melt-quenched amorphous InGaZnO₄ (quench rate 3 K/ps), O atom (bonded to 2 In, 1 Ga and 1 Zn; 3.95 Å from the defect) at interstitial H (charge -1; as H on metal; nearest metals Zn at 1.7 Å, In at 1.8 Å, In at 2.8 Å, Ga at 3.3 Å and Zn at 3.5 Å) | LAK on r2SCAN geometries (remark: such values missed their lab check; a learned potential made the glass; usually not the lowest form at this charge) | ¹⁷O quadrupolar coupling constant C_Q -2.72 MHz